| compound | system | method | mean atomic charge of Ce from Bader analysis [e] | mean atomic charge of Hf from Bader analysis [e] | mean atomic charge of O from Bader analysis [e] |
|---|---|---|---|---|---|
| orthorhombic antipolar HfO2 (space group No. 61, Pbca) containing cerium on 6.25% of its cation sites | on a (111) polar-phase template at -2% epitaxial strain, in its own energetically favored orientation, one Hf30Ce2O64 quasirandom configuration | r²SCAN+rVV10 | 2.41 | 2.73 | -1.35 |